{"formula": "amorphous ternary oxide containing indium and gallium in a mole ratio of 1 to 5", "case": "O atom (bonded to 3 Ga; 2.42 Å from the defect) (the lower in coupling of 2 such) at an O vacancy with two H 4.2 and 7.2 Å away (charge +2; as one H on metal and a hydroxyl; the missing O was bonded to 3 Ga; the metals nearest to the vacant site are Ga at 1.9 Å, Ga at 2.2 Å, Ga at 2.3 Å, Ga at 3.0 Å and Ga at 3.0 Å)", "xc": "HSE06 on r2SCAN geometries", "remark": "such values missed their lab check; a learned potential made the glass", "¹⁷O quadrupolar coupling constant C_Q [MHz]": 5.64}
{"formula": "amorphous In-Ga-Zn-O (In:Ga:Zn = 1:2:1)", "case": "O atom (bonded to 2 In and 1 Ga at 1.86 to 2.19 Å), quenched structure 8, no defects", "xc": "r2SCAN with semicore states", "remark": "such values missed their lab check; a learned potential made the glass; the sign means little, as η is near 1", "¹⁷O quadrupolar coupling constant C_Q [MHz]": -4.53}
{"formula": "amorphous ternary oxide containing gallium and zinc in a mole ratio of 1 to 5", "case": "O atom (bonded to 1 Ga and 3 Zn; 2.46 Å from the defect) at interstitial H (charge -1; as H on metal; nearest metals Zn at 1.6 Å, Ga at 1.7 Å, Ga at 3.1 Å, Zn at 3.2 Å and Zn at 3.4 Å)", "xc": "DFT-r2SCAN", "remark": "such values missed their lab check; a learned potential made the glass; usually not the lowest form at this charge", "¹⁷O quadrupolar coupling constant C_Q [MHz]": -2.28, "electric field gradient asymmetry parameter": 0.64}
{"formula": "amorphous ternary oxide containing indium and zinc in a mole ratio of 1 to 2", "case": "O atom (bonded to 1 In and 3 Zn; 2.81 Å from the defect) at interstitial H (charge +1; as a hydroxyl; nearest metals Zn at 2.4 Å, Zn at 2.5 Å, Zn at 2.6 Å, In at 2.7 Å and Zn at 3.0 Å)", "xc": "LAK on r2SCAN geometries", "remark": "such values missed their lab check; a learned potential made the glass", "¹⁷O quadrupolar coupling constant C_Q [MHz]": 1.94}
{"formula": "amorphous In-Ga-Zn-O (In:Ga:Zn = 2:3:1)", "case": "O atom (bonded to 1 In, 2 Ga and 1 Zn; 2.98 Å from the defect) at interstitial H (charge -1; as H on metal; nearest metals Ga at 1.6 Å, In at 2.0 Å, Zn at 3.0 Å, Ga at 3.1 Å and In at 3.5 Å)", "xc": "LAK on r2SCAN geometries", "remark": "such values missed their lab check; a learned potential made the glass; usually not the lowest form at this charge; includes a lasting rearrangement of the glass", "¹⁷O quadrupolar coupling constant C_Q [MHz]": -3.47}
{"formula": "amorphous ternary oxide containing indium and gallium in a mole ratio of 1 to 2", "case": "O atom (bonded to 2 Ga; 3.56 Å from the defect) at an O vacancy (charge 0; the missing O was bonded to 2 In and 1 Ga; nearest metals Ga at 1.5 Å, In at 1.8 Å, In at 2.3 Å, Ga at 3.4 Å and Ga at 3.4 Å)", "xc": "HSE06 on r2SCAN geometries", "remark": "such values missed their lab check; a learned potential made the glass; the sign means little, as η is near 1", "¹⁷O quadrupolar coupling constant C_Q [MHz]": -5.32}
{"formula": "amorphous ternary oxide containing gallium and zinc in a mole ratio of 1 to 2", "case": "O atom (bonded to 1 Ga and 3 Zn; 2.89 Å from the defect) at interstitial H (charge +1; as a hydroxyl; nearest metals Ga at 2.5 Å, Zn at 2.6 Å, Zn at 2.7 Å, Ga at 2.8 Å and Zn at 3.0 Å)", "xc": "LAK on r2SCAN geometries", "remark": "such values missed their lab check; a learned potential made the glass; includes a lasting rearrangement of the glass", "¹⁷O quadrupolar coupling constant C_Q [MHz]": 1.26}
{"formula": "amorphous ternary oxide containing gallium and zinc in a mole ratio of 2 to 1", "case": "O atom (bonded to 1 Ga and 3 Zn; 3.48 Å from the defect) at interstitial H (charge -1; as a hydroxyl; nearest metals Ga at 2.4 Å, Zn at 2.6 Å, Zn at 2.7 Å, Zn at 3.1 Å and Ga at 3.2 Å)", "xc": "HSE06 on r2SCAN geometries", "remark": "such values missed their lab check; a learned potential made the glass; metals trap two of the electrons", "¹⁷O quadrupolar coupling constant C_Q [MHz]": -1.60}
{"formula": "amorphous ternary oxide containing gallium and zinc in a mole ratio of 1 to 1", "case": "O atom (bonded to 3 Ga; 2.60 Å from the defect) at an O vacancy (charge +2; the missing O was bonded to 2 Ga and 1 Zn; nearest metals Zn at 2.1 Å, Ga at 2.1 Å, Ga at 2.5 Å, Ga at 3.1 Å and Ga at 3.7 Å)", "xc": "LAK on r2SCAN geometries", "remark": "such values missed their lab check; a learned potential made the glass; includes a lasting rearrangement of the glass", "¹⁷O quadrupolar coupling constant C_Q [MHz]": 5.13}
{"formula": "non-crystalline InGaZnO4", "case": "O atom (bonded to 3 In; 2.58 Å from the defect) at an O vacancy with one H 4.0 Å away (charge -1; as H on metal; the missing O was bonded to 1 In, 1 Ga and 1 Zn; the metals nearest to the vacant site are Ga at 1.4 Å, In at 1.7 Å, Zn at 2.2 Å, Zn at 3.3 Å and In at 3.5 Å)", "xc": "DFT-r2SCAN", "remark": "such values missed their lab check; a learned potential made the glass; metals trap two of the electrons, and in HSE06 such forms are almost never as stable as charge +1", "¹⁷O quadrupolar coupling constant C_Q [MHz]": 5.33, "electric field gradient asymmetry parameter": 0.50}
{"formula": "amorphous Ga-Zn oxide (Ga:Zn = 5:1)", "case": "O atom (bonded to 2 Ga and 1 Zn; 2.77 Å from the defect) at interstitial H (charge -1; as H on metal; nearest metals Zn at 1.7 Å, Ga at 1.7 Å, Zn at 2.5 Å, Ga at 2.9 Å and Ga at 3.1 Å)", "xc": "DFT-r2SCAN", "remark": "such values missed their lab check; a learned potential made the glass; usually not the lowest form at this charge", "¹⁷O quadrupolar coupling constant C_Q [MHz]": 5.15, "electric field gradient asymmetry parameter": 0.50}
{"formula": "amorphous In-Ga-Zn oxide (In:Ga:Zn = 3:2:1)", "case": "O atom (bonded to 1 In, 1 Ga and 1 Zn; 3.78 Å from the defect) at an O vacancy (charge 0; the missing O was bonded to 1 In, 1 Ga and 1 Zn; nearest metals Zn at 2.1 Å, In at 2.3 Å, Ga at 2.5 Å, Ga at 2.6 Å and Zn at 3.2 Å)", "xc": "HSE06 on r2SCAN geometries", "remark": "such values missed their lab check; a learned potential made the glass", "¹⁷O quadrupolar coupling constant C_Q [MHz]": 5.23}
{"formula": "amorphous In-Ga-Zn-O (In:Ga:Zn = 4:2:3)", "case": "O atom (bonded to 2 In and 2 Zn; 2.70 Å from the defect) at an O vacancy holding one H (charge -1; as H on metal; the missing O was bonded to 2 In and 2 Zn; nearest metals In at 1.7 Å, In at 2.1 Å, Zn at 2.3 Å, Zn at 2.3 Å and In at 3.2 Å)", "xc": "DFT-r2SCAN", "remark": "such values missed their lab check; a learned potential made the glass; metals trap two of the electrons, and in HSE06 such forms are almost never as stable as charge +1", "¹⁷O quadrupolar coupling constant C_Q [MHz]": 2.72, "electric field gradient asymmetry parameter": 0.65}
{"formula": "non-crystalline In2O3", "case": "O atom (bonded to 3 In at 2.07 to 2.16 Å), quenched structure 7, no defects", "xc": "LAK on r2SCAN geometries", "remark": "such values missed their lab check; a learned potential made the glass", "¹⁷O quadrupolar coupling constant C_Q [MHz]": 4.79}
{"formula": "amorphous ternary oxide containing indium and gallium in a mole ratio of 2 to 1", "case": "O atom (bonded to 2 In and 2 Ga at 1.85 to 2.29 Å), quenched structure 8, no defects", "xc": "LAK on r2SCAN geometries", "remark": "such values missed their lab check; a learned potential made the glass", "¹⁷O quadrupolar coupling constant C_Q [MHz]": -2.30}
{"formula": "amorphous ternary oxide containing indium and zinc in a mole ratio of 5 to 1", "case": "O atom (bonded to 3 In and 1 Zn; 3.67 Å from the defect) at interstitial H (charge -1; as a hydroxyl; nearest metals Zn at 2.2 Å, In at 2.4 Å, In at 2.5 Å, In at 2.7 Å and In at 3.1 Å)", "xc": "HSE06 on r2SCAN geometries", "remark": "such values missed their lab check; a learned potential made the glass; the structure isn't a minimum in HSE06; it may ionize in a larger cell; metals trap two of the electrons, and in HSE06 such forms are almost never as stable as charge +1; includes a lasting rearrangement of the glass", "¹⁷O quadrupolar coupling constant C_Q [MHz]": 1.30}
{"formula": "non-crystalline Ga2O3", "case": "O atom (bonded to 3 Ga; 2.72 Å from the defect) at an O vacancy holding one H (charge +1; as H on metal; the missing O was bonded to 3 Ga; nearest metals Ga at 1.7 Å, Ga at 1.9 Å, Ga at 2.3 Å, Ga at 3.0 Å and Ga at 3.7 Å)", "xc": "LAK on r2SCAN geometries", "remark": "such values missed their lab check; a learned potential made the glass", "¹⁷O quadrupolar coupling constant C_Q [MHz]": 4.40}
{"formula": "amorphous In-Ga oxide (In:Ga = 3:1)", "case": "O atom (bonded to 3 In at 2.09 to 2.23 Å), defect-free, quenched sample 5", "xc": "LAK on r2SCAN geometries", "remark": "such values missed their lab check; a learned potential made the glass", "¹⁷O quadrupolar coupling constant C_Q [MHz]": 1.62}
{"formula": "amorphous In-Ga-Zn-O (In:Ga:Zn = 2:1:3)", "case": "O atom (bonded to 1 In, 1 Ga and 2 Zn; 3.12 Å from the defect) at interstitial H (charge -1; as a hydroxyl; nearest metals Zn at 2.4 Å, Ga at 2.4 Å, In at 2.6 Å, In at 2.8 Å and Zn at 3.0 Å)", "xc": "LAK on r2SCAN geometries", "remark": "such values missed their lab check; a learned potential made the glass; metals trap two of the electrons, and in HSE06 such forms are almost never as stable as charge +1", "¹⁷O quadrupolar coupling constant C_Q [MHz]": 3.27}
{"formula": "amorphous In-Ga-Zn-O (In:Ga:Zn = 3:1:1)", "case": "O atom (bonded to 2 In and 2 Zn; 2.92 Å from the defect) at interstitial H (charge -1; as H on metal; nearest metals Zn at 1.6 Å, Ga at 1.8 Å, In at 3.1 Å, In at 3.3 Å and In at 3.3 Å)", "xc": "LAK on r2SCAN geometries", "remark": "such values missed their lab check; a learned potential made the glass; usually not the lowest form at this charge", "¹⁷O quadrupolar coupling constant C_Q [MHz]": 2.16}
{"formula": "amorphous In-Ga-Zn-O (In:Ga:Zn = 1:4:1)", "case": "O atom (bonded to 2 Ga and 1 Zn at 1.81 to 1.91 Å), quenched structure 4, no defects", "xc": "LAK on r2SCAN geometries", "remark": "such values missed their lab check; a learned potential made the glass", "¹⁷O quadrupolar coupling constant C_Q [MHz]": 5.61}
{"formula": "amorphous In-Ga-Zn oxide (In:Ga:Zn = 10:1:1)", "case": "O atom (bonded to 4 In; 2.92 Å from the defect) at an O vacancy holding one H (charge +1; as H on metal; the missing O was bonded to 3 In and 1 Ga; nearest metals Ga at 1.9 Å, In at 2.3 Å, In at 2.5 Å, In at 2.8 Å and In at 3.5 Å)", "xc": "DFT-r2SCAN", "remark": "such values missed their lab check; a learned potential made the glass", "¹⁷O quadrupolar coupling constant C_Q [MHz]": 2.33, "electric field gradient asymmetry parameter": 0.58}
{"formula": "amorphous ternary oxide containing indium and gallium in a mole ratio of 1 to 1", "case": "O atom (bonded to 1 In and 2 Ga; 3.84 Å from the defect) at an O vacancy holding one H (charge -1; as H on metal; the missing O was bonded to 2 In and 1 Ga; nearest metals Ga at 1.9 Å, In at 2.3 Å, In at 2.5 Å, In at 3.6 Å and Ga at 3.7 Å)", "xc": "DFT-r2SCAN", "remark": "such values missed their lab check; a learned potential made the glass; it may ionize in a larger cell; metals trap two of the electrons, and in HSE06 such forms are almost never as stable as charge +1", "¹⁷O quadrupolar coupling constant C_Q [MHz]": 4.58, "electric field gradient asymmetry parameter": 0.79}